Calculations on a neutral Ge interstitial in BaGeAs2O8 (C2/m) (36-atom cell, from the pure elements) with PBEsol+D3 (remark: doubtful: it includes the strain energy of another functional's geometry) yield a formation energy of 0.33 eV.